According to PBEsol on HSE06 geometries, a Mo interstitial in GaN (charge +1, spin 1/2, about C3v symmetry, nucleus: Ga with 4 N at 1.93 to 1.95 Å, 3.78 Å from the atom with the most spin, mean of 3 alike) (remark: the sign means little, as η is near 1) has a CQ(⁶⁹Ga) of 2.24 MHz. According to HSE06 hybrid DFT, Li on Ga's site next to S on O's site in beta-Ga2O3 (space group C2/m) (charge -1, spin 1/2, on the Ga site with 4 O at a mean 1.84 Å and the O site with 3 Ga at a mean 1.91 Å, about Cs symmetry, nucleus: Ga with 4 O at 1.83 to 1.87 Å, 3.29 Å from the atom with the most spin, mean of 2 alike) (remark: this charge is never the stable one) has a CQ(⁶⁹Ga) of 17.5 MHz, an asymmetry parameter η of 0.50, an integrated spin magnetization in the atom's Voronoi volume of 0.002 electrons, a spin-up minus spin-down s occupation in the atom's PAW sphere of -0.001 electrons and an atomic p spin population ρp (PAW sphere) of -0.001 electrons.